Simulation summary

We ran ωB97M-V//ωB97X-D3(BJ) on anion dissociation (PtOCl⁻ → PtCl + O⁻, gas phase) (remark: not checked against measurements; unsure, as CCSD(T) disagrees) and found that its E_diss at 0 K is 5.70 eV. When loss of neutral OAc from TiCl3(OAc)⁻ to form TiCl3⁻ in the gas phase is calculated with ωB97M-V//ωB97X-D3(BJ) (remark: not checked against measurements), the E_diss at 0 K is 4.62 eV. When the gas-phase dissociation AlH(OMe)⁻ → AlH⁻ + OCH3 is calculated with ωB97M-V//ωB97X-D3(BJ) (remark: not checked against measurements), the E_diss at 0 K is 4.39 eV. When the gas-phase dissociation AlMe(OSiH3)⁺ → AlMe + SiH3O⁺ (rearranged) is calculated with ωB97M-V//ωB97X-D3(BJ) (remark: not checked against measurements), the E_diss at 0 K is 3.81 eV. When the gas-phase dissociation Ru(allyl)Br(CO)3⁻ (rearranged) → Ru(allyl)(CO)3⁻ + Br is calculated with ωB97M-V//ωB97X-D3(BJ) (remark: not checked against measurements), the E_diss at 0 K is 2.13 eV. When the gas-phase dissociation MoO(OMe)2⁺ → Mo(OMe)2 + O⁺ is calculated with ωB97M-V//ωB97X-D3(BJ) (remark: not checked against measurements; a ground state's spin is unsure), the E_diss at 0 K is 13.13 eV. We ran ωB97M-V//ωB97X-D3(BJ) on IrI⁻ formation by gas-phase elimination of atomic I from IrI2⁻ (remark: not checked against measurements; includes a large, rough spin-orbit shift; a ground state's spin is unsure) and found that its E_diss at 0 K is 4.11 eV. We ran ωB97M-V//ωB97X-D3(BJ) on the gas-phase dissociation EtC≡CEt⁺ → CH3CHCCCH2CH3 + H⁺ (parent molecule: 3-hexyne) (remark: not checked against measurements) and found that its E_diss at 0 K is 8.18 eV. When anion dissociation (SbF4⁻ → SbF3 + F⁻, gas phase) is calculated with ωB97M-V//ωB97X-D3(BJ) (remark: not checked against measurements), the E_diss at 0 K is 2.98 eV. When the gas-phase dissociation ZrMe4⁺ → ZrMe3 + CH3⁺ is calculated with ωB97M-V//ωB97X-D3(BJ) (remark: not checked against measurements), the E_diss at 0 K is 4.35 eV. When the gas-phase dissociation MoCl(OMe)⁻ → MoCl + OCH3⁻ is calculated with ωB97M-V//ωB97X-D3(BJ) (remark: not checked against measurements), the E_diss at 0 K is 3.45 eV. We ran ωB97M-V//ωB97X-D3(BJ) on the gas-phase dissociation TaCl4(NHtBu)⁺ → TaCl4 + NHtBu⁺ (rearranged) (remark: not checked against measurements; the ion is at best metastable) and found that its E_diss at 0 K is -0.39 eV. We ran ωB97M-V//ωB97X-D3(BJ) on the gas-phase dissociation Zr(allyl)Cl3⁻ → Zr(allyl)Cl2 + Cl⁻ (remark: not checked against measurements) and found that its E_diss at 0 K is 2.50 eV. We ran ωB97M-V//ωB97X-D3(BJ) on the gas-phase dissociation Ti(SiH3)4⁺ (rearranged) → Ti(SiH3)3 + SiH3⁺ (remark: not checked against measurements; unsure, as CCSD(T) disagrees) and found that its E_diss at 0 K is 4.54 eV. When SiH⁺ formation from gaseous SiHI⁺ by neutral loss of I is calculated with ωB97M-V//ωB97X-D3(BJ) (remark: not checked against measurements), the E_diss at 0 K is 1.91 eV. We ran ωB97M-V//ωB97X-D3(BJ) on the gas-phase dissociation CHF=CF⁻ → CHF + CF⁻ (parent molecule: 1,2-difluorovinyl radical) (remark: not checked against measurements) and found that its E_diss at 0 K is 5.97 eV. We ran ωB97M-V//ωB97X-D3(BJ) on the gas-phase dissociation CuCp(SMe2)⁻ (in loosely held pieces) → Cu(SMe2)⁻ (as loosely held pieces) + Cp (remark: not checked against measurements; a ground state's spin is unsure) and found that its E_diss at 0 K is 2.66 eV. When anion dissociation (ScHCl2⁻ → ScCl2 + H⁻, gas phase) is calculated with ωB97M-V//ωB97X-D3(BJ) (remark: not checked against measurements), the E_diss at 0 K is 3.79 eV. We ran ωB97M-V//ωB97X-D3(BJ) on the gas-phase dissociation Sn(OH)(dmap)⁻ (rearranged) → Sn(OH)⁻ + dmap (dmap: 1-dimethylamino-2-propoxo) (remark: not checked against measurements; the ion is at best metastable; a dipole-bound anion wouldn't show in this basis) and found that its E_diss at 0 K is 3.37 eV. When loss of neutral CO from CoI(CO)2⁻ to form CoI(CO)⁻ in the gas phase is calculated with ωB97M-V//ωB97X-D3(BJ) (remark: not checked against measurements; unsure, as CCSD(T) disagrees; spin-contaminated), the E_diss at 0 K is 0.79 eV. We ran ωB97M-V//ωB97X-D3(BJ) on the gas-phase dissociation AlH2(OtBu)⁻ → AlH(OtBu) + H⁻ (remark: not checked against measurements; the ion is at best metastable) and found that its E_diss at 0 K is 2.87 eV. When AlFBr⁺ formation from gaseous AlFBr2⁺ by neutral loss of Br is calculated with ωB97M-V//ωB97X-D3(BJ) (remark: not checked against measurements), the E_diss at 0 K is 1.41 eV. We ran ωB97M-V//ωB97X-D3(BJ) on the gas-phase dissociation PdCp(allyl)⁻ (rearranged) → Pd(allyl) + Cp⁻ (remark: not checked against measurements) and found that its E_diss at 0 K is 1.76 eV. When the gas-phase dissociation InCl2(OMe)⁻ → InCl2⁻ + OCH3 is calculated with ωB97M-V//ωB97X-D3(BJ) (remark: not checked against measurements), the E_diss at 0 K is 1.64 eV.